ZrTi2NiPd3As4 (space group Pm, #6) | DFT-r2SCAN | N(EF) 0.15 per eV per atom
NaEu2Se3 (space group Immm, #71) | r²SCAN+rVV10 | N(EF) 1.16 per eV per atom
Mg6Pd2Au (space group P-3m1, #164) | DFT-r2SCAN | N(EF) 0.33 per eV per atom
NbCrMnGa (space group F-43m) | DFT-r2SCAN | N(EF) 0.025 per eV per atom